First-principles data

Crystal	Functional	Remark	Energy change on adsorbing a free atom at the step's foot (negative if bound) [eV]
a single Rh adatom at a close-packed step of Ag(100)	PBEsol	the same calculation in r2SCAN+rVV10 missed its lab check on metal adatoms; the adatom is metastable, as it's lower once it enters or rearranges the surface	-4.547
a single Rh adatom at an A step (with a square microfacet) of Hf(0001)	r2SCAN+rVV10	this method missed its lab check on metal adatoms; the program warned about an electronic state; the slab's magnetism may be an artefact	-7.606
a single Co adatom at a B step (with a triangular microfacet) of Ti(0001)	RPBE	the same calculation in r2SCAN+rVV10 missed its lab check on metal adatoms	-4.745
one Rh adatom at the A step of Pt(111), the step with a square microfacet	r2SCAN+rVV10	this method missed its lab check on metal adatoms; functionals disagree on its spin; the slab's magnetism may be an artefact	-5.209
Mg adatom at a close-packed Cu(100) step	RPBE	the same calculation in r2SCAN+rVV10 missed its lab check on metal adatoms	-1.760
a single Co adatom at a close-packed step of Ir(100)	r2SCAN+rVV10	this method missed its lab check on metal adatoms	-5.344
one Mg adatom at the A step of Co(0001), the step with a square microfacet	RPBE	the same calculation in r2SCAN+rVV10 missed its lab check on metal adatoms; the program warned about an electronic state	-2.023
Co adatom at a close-packed Ta(110) step	RPBE	the same calculation in r2SCAN+rVV10 missed its lab check on metal adatoms; functionals disagree on its spin	-4.753